With PET-OMat-S (machine-learned potential), we obtain for neutral Ga_Pt in rhombohedral Li-Pt-Pd-Ga compound Li4PtPdGa2 (R3m) (32-atom cell, from the pure elements) an E_f of 1.3 eV. With r2SCAN+SOC, we obtain for neutral V_K in triclinic ordered Cs0.5K0.5TlO (P-1) (36-atom cell, from the pure elements) (remark: doubtful: it includes the strain energy of another functional's geometry) an E_f of 2.6 eV. With DFT-LDA, we obtain for neutral V_Te (site 2 of 5) in monoclinic ordered Hg0.8Zn0.2Te (Cm) (30-atom cell, from the pure elements) (remark: doubtful: it includes the strain energy of another functional's geometry) an E_f of 2.6 eV. With DFT (PBEsol), we obtain for neutral O_i in cubic ordered In0.75Ga0.25P (P-43m) (32-atom cell, from the pure elements) an E_f of -1.6 eV.